First-principles data

Q: What does r2SCAN-D4//PBE0-D3(BJ) give for the gas-phase reaction Al2Me6 → 2 AlMe3?
A: The Δ_dissH(298 K) is 98.6 kJ/mol.

Q: What does HISS give for interstitial carbon close to the interface of SiO2 with the (11-20) face of 4H-SiC (0.9 Å into the amorphous SiO2 from interface 1, bonded to 1 C + 1 O at charge +2, bonded to 1 O at charge -2, Fermi level at the VBM of 4H-SiC, against graphite) (remark: one site in one model; includes a wider rearrangement of the stack; the defect moves or rebonds away from this site; not converged with the cell's size; its depth differs with its charge; not checked against measurements)?
A: The ΔEf, charge state -1 is 5.40 eV and the ΔEf, charge state -2 is 8.43 eV.

Task: estimate the harmonic transition-state theory on rev-vdW-DF2 result for Ir–ligand bond scission in Ir(CH3C(O)CC(CH3)O)(acac)* yielding Ir(acac)* + CH3C(O)CC(CH3)O* on Ir(111) (acac: acetylacetonate) (remark: this method missed its lab check on barriers).
Answer: log₁₀ of the forward rate constant kf (s⁻¹) at 200 °C 4.0, log₁₀ of the forward rate constant kf (s⁻¹) at 300 °C 5.8, log₁₀ of the forward rate constant kf (s⁻¹) at 400 °C 7.1 and lg(k_rev/s⁻¹) at 300 °C, site-normalised, unit coverages 6.4

Q: What does a collision-limit estimate on r2SCAN-D4//PBE0-D3(BJ) give for the gas-phase reaction [GaBr]2 → 2 GaBr (remark: not checked against measurements)?
A: The log10(k∞,max/s⁻¹) at 200 °C is 9.1, the log10(k∞,max/s⁻¹) at 300 °C is 10.4 and the log10(k∞,max/s⁻¹) at 400 °C is 11.3.

Task: estimate the harmonic transition-state theory on optB88-vdW//rev-vdW-DF2 result for the decomposition of surface-bound CH3CH2CH2CH to surface-bound CH3CH2CH2C and hydrogen adatom on Ru(10-15) (remark: the same calculation in rev-vdW-DF2 missed its lab check on barriers).
Answer: log₁₀ of the forward rate constant kf (s⁻¹) at 200 °C 12.0, log₁₀ of the forward rate constant kf (s⁻¹) at 300 °C 12.2, log₁₀ of the forward rate constant kf (s⁻¹) at 400 °C 12.4 and lg(k_rev/s⁻¹) at 300 °C, site-normalised, unit coverages 5.8

Task: estimate the r2SCAN on r2SCAN+rVV10 geometries result for an S atom (in C2H5S; bonded to C, and to 3 Mo of the surface) of the adsorbed product of the step EtSH → SEt* + H* (EtSH dissociates at a bond to H) on bare Mo(110) (coverage 0.89 per nm²) (remark: the product may have lower forms).
Answer: Bader atomic charge q(S) in the electronic ground state -0.69 e, Q_Bader of S (final state, incl. core-hole charge) -0.57 e and increase in the adsorbate's Bader electron population with the core hole (an overestimate of the charge transfer) 0.76

Q: What does RPBE//rev-vdW-DF2 give for the reaction Al(C2H5)Cl2* → Al(C2H5)Cl* + Cl* on Al/Co-terminated CoAl(110) (remark: this method puts whole depositions too far uphill)?
A: The ΔE_rxn (species adsorbed separately) is -0.31 eV.

Task: estimate the RPBE ΔSCF on r2SCAN+rVV10 geometries result for an S atom (in CH3O3S, which has no bond to the surface; bonded to 3 O and C; accepting an H bond from O) of reacted MeSO3H (split into CH3O3S (with no bond to the surface) and H (on O)) on O-terminated TiN(111) (1 ML of O on the sites of the next N layer, with H on one third of the O atoms) (surface coverage 1.08 nm⁻²) (remark: not checked against measurements; an idealized termination; other products may be lower; the hole is probably overscreened in this small cell).
Answer: core-level S 2p3/2 binding-energy shift (relative to S bonded to 3 O and C in gaseous MeSO3H, after adding the adsorbate-free surface's work function) -2.88 eV

Task: estimate the ωB97M-V//ωB97X-D3(BJ) result for gaseous NiF(dmap) (name: (1-dimethylamino-2-propoxo)fluoronickel).
Answer: Ni-centred 3d character of the orbital holding the additional electron in the structurally relaxed anion 89 %, O-centred 2p character of the orbital holding the additional electron in the structurally relaxed anion 6 % and r_rms of the extra electron's orbital in the relaxed anion 1.0 Å

Task: estimate the RPBE//rev-vdW-DF2 result for *HfI2 + *H → *HfI + *HI over Si-terminated HfSi(210) (cell axes b < c < a) (remark: this method puts whole depositions too far uphill).
Answer: ΔE_rxn (species adsorbed separately) 2.20 eV

Q: What does r2SCAN+rVV10 give for a 3-atom Rh cluster on bare C54-TiSi2(001) (most stable isomer identified, with any surface reaction) (remark: it reacts with the surface, and a lower structure may well be missing; the thin slab distorts; the surface is metastable, as it has a lower form)?
A: The shortest intracluster Rh–Rh distance is 2.74 Å, the minimum distance to surface Si atoms is 2.25 Å, the cluster charge by Bader (QTAIM) partitioning is -3.52 e, the Σm_Hirshfeld over the cluster atoms (spin only) is 0.0 μB and the adhesion energy from a single-point free-cluster reference at the supported geometry (positive if bound) is 16.96 eV.

Q: What does LAK ΔSCF on r2SCAN geometries give for the O atom (of those within 4 Å) whose 1s level changes most at an O vacancy holding one H (charge -1; with two electrons trapped on metals) in a-InGaZnO4 at a low density of 5.24 g/cm³ (remark: not checked against measurements; a learned potential made the glass; without the cell's charged background, about 0.2 eV higher per unit of positive charge; some sites may ionize in a larger cell; some sites include a lasting rearrangement of the glass; most sites are probably less stable than at charge +1)?
A: The O 1s core-level shift (CLS) averaged over the 4 sites with 1 In, 1 Ga and 1 Zn as bonded neighbours, referenced to the mean O binding energy in the defect-free film is -0.36 eV.

Task: estimate the HSE06-D3(BJ)//r2SCAN+rVV10 result for the reaction N-[C3H7Cl2Si]* + MoO2Cl2 → N-MoOCl2(O[C3H7Cl2Si])* at a full inhibitor layer of trichloro(propyl)silane (bound by Si(nPr)Cl3 + H* → SiC3H7Cl2* + HCl; 2.6 per nm²) on amorphous Si3N4 film surface with NH2 and NH site densities of 4.3 and 4.3 nm⁻², respectively (supercell area of 1.16 nm²) (remark: not checked against measurements; its edge-sharing tetrahedra may be unusually reactive; one patch of a glass that a learned potential made; the slab has a lower form).
Answer: adsorbed-product state energy with respect to the isolated reactants -0.28 eV

Q: What does r2SCAN give for Al impurity at the fcc Cu Σ9[1-10](111)/(-1-15) asymmetric tilt grain boundary (most compressed Cu substitutional site, solute coverage 1/1.00 nm⁻²) (remark: this method missed its lab check)?
A: The E_seg vs. substitutional solute in bulk Cu (E_seg < 0: segregation favored) is 0.09 eV.

Q: What does r2SCAN+rVV10 give for ZrO2:Pb (9.38 cat%) in the monoclinic P21/c phase with compensating V_O on 4.69% of sites (zero stress, one Zr29Pb3O61 special quasirandom structure (SQS)) (remark: not checked against measurements)?
A: The smallest of the three pseudocubic lattice parameters is 5.080 Å, the median of the three pseudocubic lattice parameters is 5.283 Å and the max(apc, bpc, cpc) is 5.292 Å.

Task: estimate the PBE0-D3(BJ)//ωB97X-D3(BJ) result for the gas-phase reaction Si(CH3)3(OCH3) + HOSiH2OSiH2OH → Si(CH3)3(OSiH2OSiH2OH) + CH3OH (path: proton relay through the neighboring OH; second reactant: a molecular model of a pair of neighbouring silanols; surface modeled: silica) (remark: not checked against measurements; the direct proton transfer may be lower).
Answer: ΔH‡(298 K) relative to separated reactants on the singlet surface 105.1 kJ/mol

Task: estimate the optB88-vdW//rev-vdW-DF2 result for the reaction SiH2Cl2* → SiHCl2* + H* on Ni/Si-terminated NiSi(111) precovered with 1.9 acac per nm² (1.54 nm² cell, acac: acetylacetonate) (remark: the same calculation in rev-vdW-DF2 missed its lab check on clean surfaces' barriers).
Answer: activation energy (Ea) relative to the adsorbed reactant state 0.02 eV, activation energy of the reverse reaction from the separately adsorbed products 1.16 eV and Ea,app (from the gas-phase reactant) -0.46 eV

Task: estimate the RPBE result for a Co dopant on an Al site in AlNi (Pm-3m, no. 221) (remark: not checked against measurements).
Answer: ΔEf relative to the most stable Co site (Ni-rich limit set by E_f = 0 for a native defect) 0.31 eV, ΔEf relative to the most stable Co site (Al-rich limit set by E_f = 0 for a native defect) 2.12 eV and formation energy relative to the most stable Co site, at the midpoint of the chemical potential range 1.21 eV

Task: estimate the scalar-relativistic CCSD(T) result for an isolated system of one neutral selenium atom and one neutral molybdenum atom (lowest electronic state found, relative to the separated-atom limit) (remark: not checked against measurements).
Answer: interaction energy at a separation of 0.45 Å 3033.6 eV, interaction energy at a separation of 0.5 Å 2201.1 eV, interaction energy at a separation of 0.6 Å 1164.5 eV, interaction energy at a separation of 0.7 Å 670.8 eV, interaction energy at a separation of 0.8 Å 413.5 eV and interaction energy at a separation of 0.9 Å 264.2 eV

Q: What does r2SCAN on r2SCAN+rVV10 geometries give for one HF molecule in low-density a-SiO2 (min.-energy site, 1 cell, d(center–nearest atom) = 2.7 Å in pristine glass, min. contact d(H···O) = 1.76 Å) (remark: not checked against measurements; the glass is a bond-switching model)?
A: The solution energy (relative to the free gas, negative if bound) is -0.34 eV.

Q: What does LAK on r2SCAN geometries give for an O atom (bonded to 1 Ga and 3 Zn at 1.90 to 2.02 Å) in amorphous gallium zinc oxide with an atomic Ga:Zn ratio of 1:5 (quenched structure 2, no defects) (remark: such values missed their lab check; a learned potential made the glass)?
A: The ¹⁷O NMR quadrupolar coupling parameter C_Q is 1.35 MHz.

Task: estimate the LAK on r2SCAN geometries result for a Zn atom (neighbours O at 1.93, 1.95, 2.08 and 2.10 Å; H at 1.79 Å; nearest metal Zn at 2.94 Å; 1.79 Å from the defect) at interstitial H (charge 0; as H on metal; nearest metals Zn at 1.8 Å, Zn at 1.9 Å, Zn at 2.8 Å, Zn at 3.1 Å and Ga at 3.3 Å) in amorphous gallium zinc oxide with an atomic Ga:Zn ratio of 2:1 (remark: a learned potential made the glass; this form is never the stable one in HSE06).
Answer: site-projected s spin magnetisation (PAW sphere) -0.011 electrons, α minus β p-electron population in the atom's PAW sphere 0.002 electrons and spin-up minus spin-down d occupation in the atom's PAW sphere 0.069 electrons

Q: What does RPBE on rescaled rev-vdW-DF2 geometries give for Ni-terminated δ-Ni2Si(100) with Br substituted for one Ni atom 3.8 Å below the surface (cell edges b₀ < a₀ < c₀, Br sits off the site in the optimized structure) (remark: the same calculation in rev-vdW-DF2 missed its lab check on pure metals; the clean slab may be magnetic)?
A: The formation energy of substitutional Br on the Ni site, with μ_Br from gas-phase HBr − ½ H2 and μ_Ni from ferromagnetic bulk Ni is 5.03 eV.

Q: What does ωB97M-V/SMD//B3LYP-D4 give for aqueous B–O bond breaking by the HF2⁻ ion in borosilicate glass modeled as the cluster [B(OH)F2-OSiH3]⁻ (dissociative route in 1 M etchant with 3 extra explicit solvent waters) (remark: this method missed its lab check; no saddle was found, so a constrained structure stands in for it; continuum solvation is poor at so high a charge)?
A: The electronic energy of TS2 (B–F bond formation) relative to separated reactants is 42.0 kJ/mol.

Task: estimate the r2SCAN+rVV10 result for hexagonal 2H-WSe2 (P63/mmc) with Se sites 1.56% occupied by N (5.0×10²⁰ dopants/cm³) (neutral impurities arranged periodically in the bulk layered host, at the pure host's r2SCAN+rVV10 lattice constants) (remark: not checked against measurements).
Answer: mean lattice strain Δa/a on cell relaxation -0.140 %, strain along the c axis if the cell were allowed to relax -0.121 %, basal-plane strain upon cell relaxation -0.149 %, fractional lattice constant change divided by dopant number density -2.78 Å³ and calculated ΔEg from dopant-induced strain only -0.004 eV

Task: estimate the harmonic transition-state theory on RPBE//rev-vdW-DF2 result for the dissociation of CH3C(CH)CH* into CH3C(C)CH* and H* on N-terminated ε-TaN(10-11) (remark: the barrier may be far too high, as the path may not begin at the reactant's lowest pose).
Answer: log₁₀ of the forward rate constant kf (s⁻¹) at 200 °C 3.5, log₁₀ of the forward rate constant kf (s⁻¹) at 300 °C 5.1, log₁₀ of the forward rate constant kf (s⁻¹) at 400 °C 6.2 and lg(k_rev/s⁻¹) at 300 °C, site-normalised, unit coverages 3.7

Task: estimate the ωB97X-D3(BJ) result for gaseous CHCl2Br (name: bromodichloromethane).
Answer: vibrational zero-point energy 0.540 eV, smallest harmonic wavenumber 220 cm-1 and maximum harmonic vibrational wavenumber 3210 cm-1

Task: estimate the HSE06 on r2SCAN geometries (VASP) result for interstitial Au at the coherent twin boundary on (111) in Si (Fd-3m) (charge +1) (remark: not checked against measurements).
Answer: E_seg at the most favorable fault site, negative for attraction to the fault -0.119 eV

Task: estimate the PBEsol ΔSCF on r2SCAN geometries result for an O atom (bonded to 3 Hf at 2.03 to 2.23 Å; 2.6 Å from the defect's centre; 4.5 Å into the amorphous HfO2 from the electrode's outer plane) at an O vacancy (4.2 Å into the amorphous HfO2 from the electrode's outer plane) in a stack of amorphous HfO2 between TiN(001) electrodes with 5.2 more O per nm² (remark: atoms' shifts narrowly missed their lab check; one small model of the interface; the stack has a lower, rebuilt form; includes a wider rearrangement of the stack; atoms move off their sites; the defect has rebonded away from its first site).
Answer: defect-induced shift in the O 1s binding energy of the same atom 0.89 eV, O 1s binding-energy shift excluding final-state screening, vs. the same atom with no defect 0.86 eV and final-state (screening) contribution to the O 1s binding energy shift relative to the same atom in the defect-free structure 0.03 eV

Task: estimate the r2SCAN with spin–orbit coupling + Boltzmann transport with a constant mean free path result for cubic Laves phase W2Zr (DFT-r2SCAN optimised crystal structure) (remark: the same calculation in r2SCAN missed its lab check; the mean Hall coefficient's sign depends on the scattering that is assumed).
Answer: low-field ordinary Hall constant at 295 K (positive if hole-like) -1.23 ×10⁻¹⁰ m³/C

Task: estimate the optB88-vdW//rev-vdW-DF2 result for the dissociation of SiF3* into SiF2* and F* on Si-terminated hexagonal MoSi2(10-11) (remark: not checked against measurements).
Answer: ΔE_rxn (species adsorbed separately) -0.05 eV

Task: estimate the RPBE//rev-vdW-DF2 result for the reaction CH2C(CH)CH* → CH2CCH* + CH* on Ru/Si-terminated CsCl-type RuSi(110) (remark: not checked against measurements).
Answer: ΔE_rxn (species adsorbed separately) 0.20 eV